Simulation summary

| Compound | Symmetry | Case | Theory | Surface energy [J/m2] |
|---|---|---|---|---|
| Y3Zr2N4 (yttrium zirconium nitride) | C2/m | (31-2) slab | r²SCAN | 1.26 |
| CaCuGe | P-6m2 | (11-22) surface | r²SCAN | 0.90 |
| AgMg2InS4 (silver magnesium indium sulfide) | Cm | (11-1) slab | r²SCAN | 0.51 |
| BaNbS3 (barium niobium sulfide) | Pm-3m | (210) slab | r²SCAN | 0.62 |
| intermetallic Na7Cd5 | C2/m | (001) slab | r²SCAN+rVV10 | 0.46 |
| monoclinic Cu6Sn5 | - | (31-4) slab | r²SCAN | 0.86 |
| Gd3InO6 | R-3 | (21-34) surface | r²SCAN | 1.24 |
| Y4ZrN5 (yttrium zirconium nitride) | C2/m | (31-2) slab | r²SCAN | 1.21 |